First-principles data

With ωB97M-V//PBE0-D3(BJ), we obtain for gaseous Ta(NMe2)2 an energy of the quartet relative to the doublet of 39.0 kJ/mol.